Computed values

α-cristobalite SiO2(101) with 4.9 single silanols per nm², etch step (*O)3GeF + HCl(g) → (*O)2GeClF + *OH (HCl breaking the Ge-O back bond; Ge in place of the reacting Si atom), 1.63 nm² cell
functional: HSE06-D3(BJ)//r²SCAN+rVV10
remark: r2SCAN+rVV10 missed its lab check on barriers
barrier height ΔE‡ above the adsorbed pre-reaction complex: 0.90 eV
energy of the transition state with respect to the infinitely separated reactants: 0.61 eV
activation energy of the reverse reaction: 0.57 eV
overall activation barrier ΔE‡ (largest uphill difference between any state and a subsequent one): 0.90 eV

the reaction BH3* → BH2* + H* on Ir(111) precovered with 7.8 F per nm², 1.03 nm² cell
functional: r²SCAN+rVV10//rev-vdW-DF2
remark: the same calculation in rev-vdW-DF2 missed its lab check on clean surfaces' barriers; any barrier to entering the layer is left out; no saddle was found on the path
highest energy on the proposed pathway, relative to the vapour-phase reactant: -3.04 eV